When Ge12Sb6NTe24 [P1] (no spin) is calculated with r2SCAN+rVV10, the energy of formation is 0.03 eV per atom.
We ran HSE06 hybrid DFT on CaBiTaO5 [Pbca, no. 61] and found that its energy of formation is -2.50 eV per atom.
When ThAg2 [P6/mmm] is calculated with r2SCAN meta-GGA, the energy of formation is -0.16 eV per atom.
We ran r2SCAN meta-GGA on HoGa [Cmcm, no. 63] and found that its energy of formation is -0.75 eV per atom.
We ran r2SCAN+U on Y7Mn8TiTe8O48 [P-1, no. 2] and found that its energy of formation is -2.23 eV per atom.
We ran DFT-LDA on AuCu3-type YIn3 [Pm-3m] and found that its energy of formation is -0.52 eV per atom.
We ran r2SCAN+U on Ca24Co5CrO36 [P-3] and found that its energy of formation is -2.73 eV per atom.
We ran r2SCAN meta-GGA on InGaS3 [Cmc21, no. 36] and found that its energy of formation is -0.80 eV per atom.
When Os3Ir [Fm-3m, no. 225] is calculated with r2SCAN meta-GGA, the energy of formation is 0.87 eV per atom.
When Th3Rh7Be2 [R-3m, no. 166] is calculated with r2SCAN meta-GGA, the energy of formation is -0.77 eV per atom.
When HfNbO4 [I41md, no. 109] is calculated with r2SCAN+rVV10, the energy of formation is -3.26 eV per atom.
We ran r2SCAN meta-GGA on rubidium tetraperoxoniobate (Rb3Nb(O2)4) [I-42m, no. 121] and found that its energy of formation is -1.53 eV per atom.